Calculated properties

When S-site Sb (site 2 of 2) in rhombohedral In1 S6 Sc3 in R3 (1/24 substitution) is calculated with MACE-MPA-0 (machine-learned potential), the energy of substitution is 2.76 eV.

We ran N12-SX on BaAgSbSe3 in P21/m and found that its calculated band gap E$_{g}$ is 1.43 eV.

When neutral interstitial N in tetragonal Ga6 La1 Sc1 in P4/mmm (relative to the pure elements, supercell of 32 atoms) is calculated with optB86b-vdW (remark: doubtful: it includes the strain energy of another functional's geometry), the E$_{f}$ is 0.08 eV.

We ran PET-OMat-S (machine-learned potential) on tetragonal Hf2 N6 Nb1 Zr3 in P4mm and found that its elastic stiffness c44 is 91.35 GPa and its ν (Hill average) is 0.283.

We ran PBEsol on tetragonal ordered Hf$_{0.25}$Zr$_{0.25}$Ti$_{0.5}$O$_{2}$ in I$\bar{4}$ and found that its enthalpy of formation is -3.38 eV atom⁻¹.

We ran HSE06 on Pd-site Ni in monoclinic Ca2 Pd1 Sr1 Y1 in P2/m (1/6 substitution) and found that its density of states within about 0.4 eV of the Fermi energy is 0.726 states/eV per atom.

When a (10$\bar{1}$1)-cut slab of Li2 Na2 Pb1 Sb2 (≈8-Å-thick layer with the outermost Li substituted by Ag, indices in the ordered crystal's lattice basis) is calculated with HSEsol, the calculated E$_{g}$^dir is 0.949 eV.

When a neutral Ge antisite on the Ni site in hexagonal Ge1 Ni2 Sr1 in P6$_{3}$/mmc (relative to the pure elements, supercell of 32 atoms) is calculated with r2SCAN, the E$_{f}$ is 0.21 eV.

We ran r2SCAN on MnNi2 in I41/amd and found that its calculated band gap E$_{g}$ is 0.00 eV.

When hexagonal Ca3 Ga3 Ge1 Pd2 in P$\bar{6}$2m is calculated with PET-OMAD-S (machine-learned potential), the V/N is 19.9 Å³/atom.

When monoclinic Cu2 Mg1 S1 Se3 Si1(010) surface in Cm (11.9 Å thick film) is calculated with HSE12, the electron affinity is 3.49 eV.

We ran r2SCAN on orthorhombic B2 Ni1 W2(010) surface in Immm (9.1 Å thick film) and found that its average nearest-neighbor distance is 2.048 Å, its vertical distance between the film's topmost and bottommost nuclei is 8.243 Å and its minimum distance between any two atoms is 1.742 Å.

When Se-site P (site 2 of 8) in trigonal ordered PtSe$_{1.6}$Te$_{0.4}$ in P3m1 (1/32 substitution) is calculated with OFR2, the density of states within about 0.4 eV of the Fermi energy is 0.296 states/eV per atom.

We ran r2SCAN on tetragonal Nb6 Pt1 V1 in I4/mmm and found that its V/N is 17.1 Å³/atom.

When a neutral Sc antisite on the Pd site in cubic Ag1 Pd1 Sc2 in Fm$\bar{3}$m (periodic cell with 32 atoms) is calculated with HSE06, the density of states within about 0.4 eV of the Fermi energy is 0.587 states/eV per atom.

When rhombohedral Au6 Ba2 Pd1 Si1(11$\bar{2}$0) surface in R$\bar{3}$m (9.9 Å thick film) is calculated with BEEF-vdW (remark: doubtful: it includes the strain energy of another functional's geometry), the surface energy is 0.57 J/m^2.